First-principles data

| compound | symmetry | system | method | result |
|---|---|---|---|---|
| ZrTaNbN | P4/nmm | - | vdW-DF-cx | N(E) within ~0.4 eV of EF 0.673 states/eV per atom |
| In2Mg6N(111) slab | Fm-3m, No. 225 | 5.1 Å film | PBEsol | specific surface energy 0.65 J m⁻² |